{"compound": "bare W(100)", "system": "one impact of a neutral 25 eV He atom, incident along the normal, on a line that passes 1.27 Å from W at the top and 1.01 Å from W 1.5 Å below the top, slab at 0 K, at the moment of the greatest force on the projectile", "method": "r2SCAN+rVV10 on r2SCAN geometries", "remark": "not checked against measurements; one trajectory, not a mean", "relative potential energy (reference: substrate at rest, projectile far from the surface) [eV]": 23.78}
{"compound": "bare (111) face of Pt", "system": "one impact of a neutral 4 eV Xe atom, projectile launched 45° from the normal, aimed to miss one top-layer platinum atom by 1.59 Å and another by 1.69 Å, 0 K substrate, taken when the projectile feels the strongest force", "method": "r2SCAN", "remark": "not checked against measurements; one trajectory, not a mean", "relative potential energy (reference: substrate at rest, projectile far from the surface) [eV]": 1.55}